Within HSE06, a W substitutional on La (W_La) in C-type La2O3 (on the 24d site with 6 O neighbours at a mean 2.45 Å) is found to have a distance between W and its nearest neighbor O in the 0 charge state of 1.89 Å, a W dopant offset from the lattice site at q = 0 of 0.83 Å, a distance between W and its nearest neighbor O in the -1 charge state of 1.95 Å, a W dopant offset from the lattice site at q = -1 of 0.93 Å, a distance between W and its nearest neighbor O in the -2 charge state of 1.96 Å and a W dopant offset from the lattice site at q = -2 of 0.94 Å.
A Ge–Mg defect pair (Ge_Si–Mg_Si) in α-quartz SiO2 (charge -1, spin 1/2, about C1 symmetry, nucleus: O with 1 Si at 1.61 Å and 1 Mg at 1.92 Å, 2.57 Å from the atom with the most spin) was studied in HSE06 (remark: HSE06, which gave the structure, may spread the hole too far), where its ¹⁷O A_iso equals -43.2 MHz, its ¹⁷O anisotropic HFCC A_aniso (A∥ = A_iso + 2A_aniso) equals -61.3 MHz, its ¹⁷O quadrupole coupling constant equals -5.96 MHz, its EFG asymmetry parameter η equals 0.85, its Voronoi spin population of the atom equals 0.388 electrons and its s-orbital spin population in the atom's PAW sphere equals 0.008 electrons.
Within HSE06 on r2SCAN geometries, an O atom (bonded to 4 In; to 3 In without the defect; 3.44 Å from the defect) at interstitial H (charge -1; as a hydroxyl; nearest metals Zn at 2.5 Å, In at 2.6 Å, In at 2.8 Å, Zn at 2.8 Å and In at 3.5 Å) in amorphous In-Zn oxide (In:Zn = 1:1) (remark: such values missed their lab check; a learned potential made the glass; it may ionize in a larger cell; metals trap two of the electrons, and in HSE06 such forms are almost never as stable as charge +1; includes a lasting rearrangement of the glass) is found to have an electric quadrupole coupling constant C_Q of the O-17 nucleus of 3.04 MHz.
Within r2SCAN molecular dynamics, the recoil ejection of GaF from the surface of rearranged form of bare β-Ga2O3(010), then modified (O replaced by 2 F: 0.7 per nm²) (kick along the outward normal to the group GaF as a whole with ligands that it shared with its neighbours, which has 3 Ga-O and 1 F-Ga bonds to the surface and whose Ga lies 0.53 Å below the highest atom, 1.37 nm² cell at 0 K, one trajectory after a recoil of 16.23 eV) is found to have a restoring force on GaF at 9.01 fs of 5.75 eV/Å, a restoring force on GaF at 19.04 fs of 6.31 eV/Å, a restoring force on GaF at 29.08 fs of 4.76 eV/Å, a restoring force on GaF at 41.99 fs of 2.66 eV/Å, a restoring force on GaF at 55.82 fs of 2.30 eV/Å and a restoring force on GaF at 71.67 fs of 1.57 eV/Å.
Within r2SCAN ΔSCF on r2SCAN+rVV10 geometries, a Hf atom (in C11H24HfN3, which has no bond to the surface; bonded to 3 N and 5 C) of reacted HfCp(NMe2)3 (turned into C11H24HfN3 (with H from the slab, with no bond to the surface)) on TiN(111) with a mixed O/OH termination (O:OH = 2:1) filling all sites of the next N layer (coverage 0.62 per nm²) (remark: not checked against measurements; an idealized termination; other products may be lower; a charge-transfer final state, so the main line may lie higher; less sure for a transition metal in a compound) is found to have a core-level Hf 4f7/2 binding-energy shift (relative to Hf bonded to 3 N and 5 C in gaseous HfCp(NMe2)3, after adding the adsorbate-free surface's work function) of -0.31 eV and a final-state (screening) part of the Hf 4f7/2 shift (relative to Hf bonded to 3 N and 5 C in gaseous HfCp(NMe2)3, after adding the adsorbate-free surface's work function) of -2.39 eV.
Within PBEsol, the step edge parallel to [1-12] between (110) terraces of Cu (Fm-3m) (unreconstructed, one layer high) (remark: the same calculation in r2SCAN+rVV10 missed its lab check; not converged with the slab's thickness or the k-mesh; sensitive to numerical error, as the lowest step costs so little) is found to have an edge energy per length divided by that of the step parallel to [1-10] of 13.74.
Within RPBE ΔSCF on r2SCAN+rVV10 geometries, an O atom (in C4H10AlO; bonded to C and Al, and to Al of the surface) of the adsorbed product of the step AlMe2(OiPr) → AlMe(OiPr)* + Me* on clean Al(111) surface (coverage 0.91 per nm²) (remark: its lab check passed, but had no case like this; the product may have lower forms) is found to have a BE(O 1s) relative to the Fermi edge with single-line experimental calibration of 532.17 eV.
A C atom (in C2H3O2; bonded to 2 O and C) of the adsorbed product of the step OH* + AcOH → OAc* + H2O on hydroxylated wurtzite ZnO(0001), with 5.6 bridging OH per nm² (coverage 0.92 per nm²) was studied in r2SCAN ΔSCF on r2SCAN+rVV10 geometries (remark: not checked against measurements; the slab has an unscreened polarization field; the product may have lower forms), where its initial-state contribution to the C 1s core-level shift relative to C bonded to 2 O and C in gas-phase AcOH equals -1.47 eV.
Within HSE06 ΔSCF, an Al atom (bonded to 3 N at 1.87 to 1.90 Å; 1.9 Å from the defect's centre; 6.2 Å into the Al0.25Ga0.75N from the interface at the N face (000-1) of GaN) at an N vacancy (charge 0; spin moment 1 μB; 6.1 Å into the Al0.25Ga0.75N from the interface at the Ga face (0001) of GaN) in a stack of pseudomorphic Al0.25Ga0.75N on GaN(0001) (remark: atoms' shifts narrowly missed their lab check; one small model of the interface; the alloy is an ordered stand-in; the mean of any spin-split line; includes a move of the unpaired electrons, which photoemission may not show; the frozen core made Al's shifts 12% off in test molecules) is found to have an Al 2p XPS peak shift towards higher binding energy from the mean peak position inside defect-free Al0.25Ga0.75N of 0.01 eV.
An O atom (bonded to Mo; accepting an H bond from N; one of 2 alike) of intact adsorbed MoO2Cl2 on GaN (10-10) face with all top gallium sites singly occupied by NH2 and all top nitrogen sites singly occupied by hydrogen (coverage 1.01 per nm²) was studied in r2SCAN on r2SCAN+rVV10 geometries, where its ground-state Bader charge of O equals -0.88 e and its difference between the highest and lowest initial-state O 1s shifts of like atoms equals 0.06 eV.
Within harmonic transition-state theory on rev-vdW-DF2, the reaction NiCp2* → Ni(cyclo[CCHCHCHCH])(Cp)* + H* on Ni/Si-terminated NiSi(111) precovered with 5.2 CH3 per nm² (1.54 nm² cell) (remark: this method missed its lab check on clean surfaces' barriers; the barrier may be too high, as the path starts above the reactants' lowest state; the layer rearranges into a higher form than its reference, and a lower one may exist; may be too fast, as any rise to the separated fragments isn't counted) is found to have a decadic logarithm of the forward rate coefficient in s⁻¹ at 200 °C of 0.5, a decadic logarithm of the forward rate coefficient in s⁻¹ at 300 °C of 2.7, a decadic logarithm of the forward rate coefficient in s⁻¹ at 400 °C of 4.3 and a log10 of the reactive uptake coefficient at 300 °C, excluding site blocking by the layer of -12.4.
Within RPBE//rev-vdW-DF2, SiH4 adsorbed on Ru/Si-terminated CsCl-type RuSi(110) precovered with 7.2 Cl per nm² (0.97 nm² cell) (remark: the same calculation in rev-vdW-DF2 missed its lab check on clean surfaces; the surface itself rearranges; the layer rearranges into a higher form than its reference, and a lower one may exist; an adsorbed state may be short-lived; it may split as it lands) is found to have a ΔΔE_ads vs. clean surface (positive = weaker binding) of 0.97 eV.
Within TASK, an Y-decorated O vacancy (2 Y for 2 adjacent Hf) near the interface of m-HfO2(001) on a-SiO2 (0.2 Å into the monoclinic HfO2 from interface 1) (remark: one site in one model; the defect moves or rebonds away from this site; the same calculation in HSE06 missed its lab check) is found to have a trap level E_t(0/-2) above E_V of monoclinic HfO2 of 4.93 eV.
a SnSSe (Se-Sn-S from the bottom) on HfSe2 bilayer midway between AbC AcB and AbC BaC stacking (sites lettered from the bottom, anions in capitals, strained to a common lattice) was studied in LDA (remark: not checked against measurements), where its energy difference relative to the AbC AcB stacking configuration equals 26.36 meV per unit cell, its interlayer distance between facing atomic planes equals 3.038 Å and its ΔV (top vacuum − bottom vacuum) equals -274.7 mV.
A surface Ta atom (bonded to 3 N, and to Cl of the adsorbate; level with the adsorbate-free surface's top heavy atom; one of 2 alike) beside reacted SiMe3Cl (split into C2H6Si (on Ta), CH3 (on Ta) and Cl (on Ta)) on bare θ-TaN(0001), ending in Ta (coverage 1.12 per nm²) was studied in r2SCAN ΔSCF on r2SCAN+rVV10 geometries (remark: its lab check passed, but had no case like this; the surface is metastable, as it has a lower form; other products may be lower), where its E_B(Ta 4f7/2) − E_B(substrate Ta 4f7/2) equals -0.80 eV, its initial-state contribution to the Ta 4f7/2 core-level shift relative to the substrate peak equals -0.29 eV and its final-state contribution to the Ta 4f7/2 core-level shift relative to the substrate peak equals -0.51 eV.
The reaction Br* + H* → HBr(g) (recombinative desorption) at two neighbouring top atoms (C-Br and C-H) on otherwise H-covered diamond(111) (0.88 nm² cell) was studied in r2SCAN+rVV10 (remark: a structure isn't fully relaxed; its k-points omit Γ, so the gap may be too wide), where its E_HOMO (slab, vs. vacuum, after reaction, any gas product removed) equals -3.98 eV and its energy of the slab's lowest unoccupied state relative to the vacuum level after reaction and removal of any gas-phase product equals -1.88 eV.
Within RPBE//rev-vdW-DF2, the reaction Zr(MeCp)2* → Zr(cyclo[C(CH3)CHCCHCH])(MeCp)* + H* on Al-terminated D023-ZrAl3(110) (remark: this method puts whole depositions too far uphill; an adsorbate's ring lies on the surface, and has nearly left its metal) is found to have an energy change of the surface reaction, each species adsorbed on its own of -0.37 eV.
A Zn atom (bonded to 4 O at 1.94 to 2.03 Å) in amorphous In-Zn mixed oxide with a molar In-to-Zn ratio of 1:5 (defect-free, quenched sample 3) was studied in LAK on r2SCAN geometries (remark: such values missed their lab check; a learned potential made the glass), where its C_Q(⁶⁷Zn) equals 10.9 MHz.
A Ti atom (bonded to 4 F, and to 2 O of the surface) of intact adsorbed TiF4 on HfO2 (amorphous, 6.7 surface OH per nm²) (coverage 0.84 per nm²) was studied in PBEsol ΔSCF on r2SCAN+rVV10 geometries (remark: its lab check passed, but had no case like this; one small patch, and a learned potential made the glass; partly dissociated, with a bond stretched by over 18%; its calibration, in a metal, may not carry over; a bond of the surface opens; less sure, as electrons probably drifted into a level that the hole pulls down; less sure for a transition metal in a compound), where its Ti 2p3/2 core-level binding energy (CLBE, from the surface's pre-adsorption vacuum level, aligned to one measured peak) equals 463.30 eV.
Within rev-vdW-DF2, an ordered monolayer of the phosphonic acid C6H7O3P (R-PO(OH)2 → RPO3H* + ½ H2, R = phenyl) on bare Re(0001) surface (5.08 molecules per nm², 2 per cell) (remark: this kind of calculation missed its lab check; such changes were mostly too negative) is found to have a ΔWF upon coating of -2.76 eV.
Within r2SCAN+rVV10//rev-vdW-DF2, the reaction MoO2(acac)2* → MoO2(CH3C(O)CC(CH3)O)(acac)* + H* on Mo(110) precovered with 9.1 O per nm² (1.75 nm² cell, acac: acetylacetonate) (remark: the same calculation in rev-vdW-DF2 missed its lab check on clean surfaces' barriers; the barrier may be too high, as the path starts above the reactants' lowest state) is found to have an E_a from the adsorbed reactant of 1.38 eV, an apparent activation barrier, referenced to the gas-phase reactant of -4.34 eV and a ΔE_TS relative to the clean surface (gas-phase reference for both) of 1.65 eV.
tetragonal (P42/nmc) HfO2 with Sc on 6.25% of the cation sites and H on 3.12% of the anion sites (stress-free, one quasi-random Hf30Sc2O62H2 cell) was studied in r²SCAN (remark: not checked against measurements; the cell is held, and may deform if free), where its mean optical dielectric constant equals 4.73.
2H-WSe2 (P63/mmc) with Br on 1.56% of the Se sites (5.0×10²⁰ cm⁻³) (bulk layered crystal, periodic array of neutral dopants, at the undoped r2SCAN+rVV10 lattice) was studied in r2SCAN on r2SCAN+rVV10 geometries (remark: the same calculation in HSE06 missed its lab check), where its SOC-induced change in the optical effective mass (undoped host, rigid-band approximation, same electron concentration) equals 2 %.
A Zn–Zn defect pair (Zn_Al–Zn_Al) in w-AlN (charge +1, spin 3/2, about Cs symmetry, nucleus: Al with 4 N at 1.88 to 1.89 Å, 3.73 Å from the atom with the most spin, mean of 2 alike) was studied in HSE06, where its quadrupole coupling constant C_Q(²⁷Al) equals -2.28 MHz, its EFG asymmetry parameter η equals 0.24, its Voronoi spin population of the atom equals 0.001 electrons, its s-orbital spin population in the atom's PAW sphere equals -0.002 electrons, its p-orbital spin population in the atom's PAW sphere equals 0.001 electrons and its d-orbital spin population in the atom's PAW sphere equals 0.004 electrons.